Within DFT-r2SCAN, As substituting for Al in α-AlF3 is found to have a Bader charge of the As atom in charge state +2 of 3.35 e, a Bader charge of the As atom in charge state 0 of 2.16 e, a Bader charge of the As atom in charge state -1 of 1.51 e, a Bader charge of the As atom in charge state -2 of 0.80 e and a Bader charge of the As atom in charge state -3 of 0.11 e.
Within scalar-relativistic r²SCAN, the isolated neutral Mg–Pd diatomic system (in the lowest electronic state located) is found to have an energy gap between the two lowest electronic configurations found at 0.25 Å of 0.85 eV, an energy gap between the two lowest electronic configurations found at 0.3 Å of 0.72 eV, an energy gap between the two lowest electronic configurations found at 0.35 Å of 0.66 eV, an energy gap between the two lowest electronic configurations found at 0.4 Å of 0.33 eV, an energy gap between the two lowest electronic configurations found at 0.45 Å of 0.40 eV and an energy gap between the two lowest electronic configurations found at 0.5 Å of 0.24 eV.